| Crystal | Case | Functional | Closest nonbonded contact between adsorbate N and surface Sn [Å] | Largest Δd(N-O) on adsorption [Å] | Largest-magnitude change in N-N bond length on adsorption (signed) [Å] |
|---|---|---|---|---|---|
| N2O on fluorinated r-SnO2(110) with terminal and bridging F densities of 4.7 and 4.7 nm⁻² | 0.78 intact molecules per nm² | r2SCAN+rVV10 | 3.55 | -0.007 | 0.000 |